First-principles data

crystal; space group; method; shear modulus G [GPa]; Young's modulus of elasticity [GPa]
AgNiAuO₄; P2/m; DFT (r2SCAN); 35; 89
LiBaMgInTe₃; R3m; r²SCAN+rVV10; 14; 36
CuHg₃GaTe₅; C222₁; r²SCAN+rVV10; 17; 44
Sr₂BeSi₂O₇; P-42₁m; DFT (r2SCAN); 63; 160
zinc blende ZnPo; -; r²SCAN+rVV10; 20; 52
TaZn₃; Pm-3m; DFT (r2SCAN); 83; 210
Hf2S; P63/mmc; DFT (r2SCAN); 82; 205
Mn₃FeNi₆; Cm; DFT (r2SCAN); 89.4; 228
ordered Hf₀.₅Ti₀.₅O₂; P2₁; DFT (r2SCAN); 98; 251
monoclinic BaBiO₃; C2/m; DFT (r2SCAN); 46; 122
Hf₅OsGe₃; P6₃/mcm; DFT (PBEsol); 60; 158
Ag6Ge6Sb5AsSe18; P1; DFT (r2SCAN); 14; 37
Ga₃Rh₅O₁₂; P1; DFT (r2SCAN); 115; 299
ZrF₂; P6₃/mmc; r²SCAN+rVV10; 40; 97
LiCu₃Hf₂O₆; P6₃/mcm; r²SCAN+U; 36; 96
MnCo2Ga3; P4/mmm; DFT (r2SCAN); 64; 164
BeZn₂SiAsPSe₂; Pmm2; DFT (r2SCAN); 46; 116
SrPb₄Se₅; I4/mmm; r²SCAN+rVV10; 29; 74
Ba2BiF2; I4/mmm; r²SCAN+rVV10; 18; 48
TaV4C5; I4/m; DFT (r2SCAN); 211; 517
Sc₄Sb₃Se; Cmmm; DFT (r2SCAN); 45; 113
AgCuGeSe₃; Cc; DFT (r2SCAN); 21; 56
LiCoGa₂; Fm-3m; r²SCAN+rVV10; 58; 149
HfMnB4; Cmmm; DFT (r2SCAN); 208; 483
Rb₂Sn₂O₃; Pnma; DFT (r2SCAN); 9; 23
Sr₂EuMgSi₂O₈; P2/c; DFT (r2SCAN); 64; 161
Ta3Nb3Sn2; Amm2; DFT (r2SCAN); 58; 156
Sc₄MgB₄ON₂; P-3m1; DFT (r2SCAN); 144; 343
Dy₂NiCu₃Si₄; P-4m2; DFT (r2SCAN); 79; 199
LiBaN; P4/nmm; r²SCAN+rVV10; 14; 38
BiCuS₂; Pnma; r²SCAN+rVV10; 27; 70
LiMgZnPS; P3m1; DFT (PBEsol); 41; 102